DFT results

Within r2SCAN with half a core hole, an O atom (neighbours Ga at 1.84 Å (which has 4 O), Ga at 1.84 Å (4 O), Zn at 2.03 Å (4 O); 3.77 Å from the defect) at an O vacancy (charge 0; the missing O was bonded to 1 In and 2 Ga; nearest metals Ga at 1.9 Å, In at 2.2 Å, Ga at 3.0 Å, In at 3.0 Å and Zn at 3.5 Å) in a-InGaZnO₄ (broadening = 1 eV, energy calibrated to expt. ZnO peak) (remark: not checked against measurements; a learned potential made the glass; includes a lasting rearrangement of the glass) is found to have a peak cross-section of the O K-edge absorption (1st of 3 peaks) of 1.30 Mb, a peak cross-section of the O K-edge absorption (2nd of 3 peaks) of 0.83 Mb and a peak cross-section of the O K-edge absorption (3rd of 3 peaks) of 0.51 Mb.
An O atom (neighbours Ga at 1.89 Å (which has 5 O), Ga at 1.94 Å (5 O), In at 2.05 Å (6 O)) in amorphous mixed oxide of indium, gallium and zinc in the atomic proportions 2:1:1 (quenched structure 4, no defects, broadening of 1 eV, energy axis shifted so the ZnO peak matches experiment) was studied in r2SCAN with half a core hole (remark: not checked against measurements; a learned potential made the glass), where its peak cross-section of the O K-edge absorption (1st of 3 peaks) equals 0.97 Mb, its peak cross-section of the O K-edge absorption (2nd of 3 peaks) equals 1.00 Mb and its peak cross-section of the O K-edge absorption (3rd of 3 peaks) equals 0.57 Mb.
An O atom (neighbours Ga at 1.93 Å (which has 4 O), Zn at 1.94 Å (3 O), Zn at 2.00 Å (4 O), Zn at 2.16 Å (4 O); 2.61 Å from the defect) at an O vacancy (charge +2; the missing O was bonded to 2 In and 2 Zn; nearest metals Zn at 2.3 Å, In at 2.5 Å, Zn at 2.6 Å, In at 3.1 Å and In at 3.3 Å) in amorphous mixed oxide of indium, gallium and zinc in the atomic proportions 4:2:3 (broadening = 1 eV, energy calibrated to expt. ZnO peak) was studied in r2SCAN with half a core hole (remark: not checked against measurements; a learned potential made the glass), where its peak cross-section of the O K-edge absorption (1st of 4 peaks) equals 1.15 Mb, its peak cross-section of the O K-edge absorption (2nd of 4 peaks) equals 1.04 Mb, its peak cross-section of the O K-edge absorption (3rd of 4 peaks) equals 0.73 Mb and its peak cross-section of the O K-edge absorption (4th of 4 peaks) equals 0.36 Mb.
An O atom (neighbours Ga at 1.86 Å (which has 5 O), Zn at 1.94 Å (4 O), Ga at 2.00 Å (5 O), Zn at 2.08 Å (4 O)) in amorphous mixed oxide of indium, gallium and zinc in the atomic proportions 3:1:2 (quenched structure 2, no defects, broadening of 1 eV, energy axis shifted so the ZnO peak matches experiment) was studied in LAK with a full core hole on r2SCAN geometries (remark: not checked against measurements; a learned potential made the glass), where its peak cross-section of the O K-edge absorption (1st of 3 peaks) equals 1.21 Mb, its peak cross-section of the O K-edge absorption (2nd of 3 peaks) equals 0.72 Mb and its peak cross-section of the O K-edge absorption (3rd of 3 peaks) equals 0.49 Mb.
Within LAK with a full core hole on r2SCAN geometries, an O atom (neighbours Zn at 2.01 Å (which has 4 O), In at 2.16 Å (6 O), In at 2.17 Å (7 O), In at 2.44 Å (6 O)) in amorphous mixed oxide of indium, gallium and zinc in the atomic proportions 4:1:1 (quenched structure 4, no defects, broadening of 1 eV, energy axis shifted so the ZnO peak matches experiment) (remark: not checked against measurements; a learned potential made the glass) is found to have a peak cross-section of the O K-edge absorption (1st of 3 peaks) of 1.15 Mb, a peak cross-section of the O K-edge absorption (2nd of 3 peaks) of 0.73 Mb and a peak cross-section of the O K-edge absorption (3rd of 3 peaks) of 0.46 Mb.
Within LAK with a full core hole on r2SCAN geometries, an O atom (neighbours Ga at 1.88 Å (which has 4 O), In at 2.06 Å (4 O), In at 2.07 Å (5 O)) in amorphous mixed oxide of indium, gallium and zinc in the atomic proportions 10:1:1 (quenched structure 4, no defects, broadening of 1 eV, energy axis shifted so the ZnO peak matches experiment) (remark: not checked against measurements; a learned potential made the glass) is found to have a peak cross-section of the O K-edge absorption (1st of 4 peaks) of 1.03 Mb, a peak cross-section of the O K-edge absorption (2nd of 4 peaks) of 0.91 Mb, a peak cross-section of the O K-edge absorption (3rd of 4 peaks) of 0.50 Mb and a peak cross-section of the O K-edge absorption (4th of 4 peaks) of 0.35 Mb.
An O atom (neighbours Ga at 1.88 Å (which has 5 O), In at 2.14 Å (6 O), In at 2.35 Å (6 O), In at 2.50 Å (6 O)) in amorphous ternary oxide containing indium and gallium in a mole ratio of 1 to 1 (defect-free, quenched sample 2, rearranged to a lower-energy structure, broadened by 1 eV, energy axis aligned to the experimental ZnO peak) was studied in LAK with a full core hole on r2SCAN geometries (remark: not checked against measurements; a learned potential made the glass), where its peak cross-section of the O K-edge absorption (1st of 3 peaks) equals 1.29 Mb, its peak cross-section of the O K-edge absorption (2nd of 3 peaks) equals 0.84 Mb and its peak cross-section of the O K-edge absorption (3rd of 3 peaks) equals 0.38 Mb.
Within LAK with a full core hole on r2SCAN geometries, an O atom (neighbours Ga at 1.80 Å (which has 4 O), Zn at 1.96 Å (4 O), Zn at 2.00 Å (4 O)) in amorphous mixed oxide of indium, gallium and zinc in the atomic proportions 1:3:2 (quenched structure 4, no defects, broadening of 1 eV, energy axis shifted so the ZnO peak matches experiment) (remark: not checked against measurements; a learned potential made the glass) is found to have a peak cross-section of the O K-edge absorption (1st of 4 peaks) of 1.14 Mb, a peak cross-section of the O K-edge absorption (2nd of 4 peaks) of 0.44 Mb, a peak cross-section of the O K-edge absorption (3rd of 4 peaks) of 0.49 Mb and a peak cross-section of the O K-edge absorption (4th of 4 peaks) of 0.37 Mb.
Within LAK with a full core hole on r2SCAN geometries, an O atom (of a hydroxyl; neighbours In at 2.18 Å (which has 5 O), In at 2.19 Å (5 O), In at 2.29 Å (7 O); H at 1.001 Å; 1.0 Å from the defect) at interstitial H (charge +1; as a hydroxyl; nearest metals In at 2.5 Å, In at 2.5 Å, In at 2.7 Å, In at 2.8 Å and In at 2.9 Å) in a-In₂O₃ (broadening = 1 eV, energy calibrated to expt. ZnO peak) (remark: not checked against measurements; a learned potential made the glass) is found to have a peak cross-section of the O K-edge absorption (1st of 2 peaks) of 0.83 Mb and a peak cross-section of the O K-edge absorption (2nd of 2 peaks) of 1.22 Mb.
An O atom (neighbours Zn at 1.93 Å (which has 4 O), Zn at 1.98 Å (4 O), Zn at 2.05 Å (5 O), In at 2.09 Å (6 O)) in amorphous ternary oxide containing indium and zinc in a mole ratio of 1 to 3 (quenched structure 1, no defects, broadening of 1 eV, energy axis shifted so the ZnO peak matches experiment) was studied in LAK with a full core hole on r2SCAN geometries (remark: not checked against measurements; a learned potential made the glass), where its peak cross-section of the O K-edge absorption (1st of 3 peaks) equals 0.81 Mb, its peak cross-section of the O K-edge absorption (2nd of 3 peaks) equals 0.87 Mb and its peak cross-section of the O K-edge absorption (3rd of 3 peaks) equals 0.39 Mb.
Within r2SCAN with a full core hole, an O atom (neighbours Ga at 1.91 Å (which has 4 O), In at 2.16 Å (5 O), In at 2.18 Å (6 O), In at 2.33 Å (6 O); 2.5 Å from the defect) at an O vacancy (charge 0; the missing O was bonded to 3 In and 1 Ga; nearest metals In at 2.1 Å, In at 2.1 Å, Ga at 2.2 Å, In at 2.4 Å and In at 2.6 Å) in amorphous mixed oxide of indium, gallium and zinc in the atomic proportions 3:1:1 (broadening = 1 eV, energy calibrated to expt. ZnO peak) (remark: not checked against measurements; a learned potential made the glass; it may ionize in a larger cell) is found to have a peak cross-section of the O K-edge absorption (1st of 4 peaks) of 1.03 Mb, a peak cross-section of the O K-edge absorption (2nd of 4 peaks) of 0.81 Mb, a peak cross-section of the O K-edge absorption (3rd of 4 peaks) of 0.67 Mb and a peak cross-section of the O K-edge absorption (4th of 4 peaks) of 0.37 Mb.
An O atom (neighbours In at 2.04 Å (which has 6 O), In at 2.10 Å (6 O), In at 2.11 Å (6 O)) in amorphous ternary oxide containing indium and gallium in a mole ratio of 3 to 1 (quenched structure 3, no defects, broadening of 1 eV, energy axis shifted so the ZnO peak matches experiment) was studied in r2SCAN with a full core hole (remark: not checked against measurements; a learned potential made the glass), where its peak cross-section of the O K-edge absorption (1st of 3 peaks) equals 0.82 Mb, its peak cross-section of the O K-edge absorption (2nd of 3 peaks) equals 0.58 Mb and its peak cross-section of the O K-edge absorption (3rd of 3 peaks) equals 0.68 Mb.
An O atom (neighbours Ga at 1.81 Å (which has 4 O), Ga at 1.81 Å (4 O); 2.89 Å from the defect) at an O vacancy (charge 0; the missing O was bonded to 3 Ga; nearest metals Ga at 1.4 Å, Ga at 1.5 Å, Ga at 2.3 Å, Ga at 3.2 Å and Ga at 3.6 Å) in a-Ga₂O₃ (broadening = 1 eV, energy calibrated to expt. ZnO peak) was studied in r2SCAN with half a core hole (remark: not checked against measurements; a learned potential made the glass), where its peak cross-section of the O K-edge absorption (1st of 2 peaks) equals 1.19 Mb and its peak cross-section of the O K-edge absorption (2nd of 2 peaks) equals 0.50 Mb.
An O atom (neighbours Ga at 1.82 Å (which has 4 O), Zn at 2.01 Å (4 O), In at 2.08 Å (4 O); 2.77 Å from the defect) at an O vacancy (charge +2; the missing O was bonded to 1 Ga and 3 Zn; nearest metals Ga at 2.1 Å, Zn at 2.2 Å, Zn at 2.3 Å, Zn at 2.7 Å and Zn at 3.2 Å) in amorphous In-Ga-Zn oxide (In:Ga:Zn = 2:1:2) (1 eV broadening, energy scale calibrated to ZnO's measured peak) was studied in LAK with a full core hole on r2SCAN geometries (remark: not checked against measurements; a learned potential made the glass; includes a lasting rearrangement of the glass), where its peak cross-section of the O K-edge absorption (1st of 3 peaks) equals 0.81 Mb, its peak cross-section of the O K-edge absorption (2nd of 3 peaks) equals 0.82 Mb and its peak cross-section of the O K-edge absorption (3rd of 3 peaks) equals 0.45 Mb.
Within LAK with a full core hole on r2SCAN geometries, an O atom (neighbours Zn at 1.90 Å (which has 5 O), In at 2.04 Å (5 O), In at 2.09 Å (6 O)) in amorphous In-Ga-Zn oxide (In:Ga:Zn = 1:1:2) (defect-free, quenched sample 1, rearranged to a lower form, 1 eV broadening, energy scale calibrated to ZnO's measured peak) (remark: not checked against measurements; a learned potential made the glass) is found to have a peak cross-section of the O K-edge absorption (1st of 4 peaks) of 0.80 Mb, a peak cross-section of the O K-edge absorption (2nd of 4 peaks) of 0.61 Mb, a peak cross-section of the O K-edge absorption (3rd of 4 peaks) of 0.47 Mb and a peak cross-section of the O K-edge absorption (4th of 4 peaks) of 0.43 Mb.
Within r2SCAN with half a core hole, an O atom (neighbours In at 2.06 Å (which has 6 O), In at 2.07 Å (5 O), In at 2.08 Å (5 O)) in amorphous mixed oxide of indium, gallium and zinc in the atomic proportions 5:1:3 (quenched structure 3, no defects, broadening of 1 eV, energy axis shifted so the ZnO peak matches experiment) (remark: not checked against measurements; a learned potential made the glass) is found to have a peak cross-section of the O K-edge absorption (1st of 3 peaks) of 0.72 Mb, a peak cross-section of the O K-edge absorption (2nd of 3 peaks) of 1.13 Mb and a peak cross-section of the O K-edge absorption (3rd of 3 peaks) of 0.88 Mb.